Computed values

| crystal | symmetry | functional | result |
|---|---|---|---|
| colusite-type Cu13TiSb3S16 | - | r²SCAN | electron occupation of the 5p subshell per antimony atom 2.5; electron occupation of the 3p subshell per sulfur atom 4.8; barycentre of the filled part of the S 3p band referenced to the valence band edge Ev -4.32 eV |
| monoclinic K2UGeS4 | P2/m | r2SCAN+rVV10 | first-neighbor distance r(U–S) 2.66 Å; first-neighbor distance r(Ge–S) 2.74 Å; first-neighbor distance r(K–S) 3.14 Å |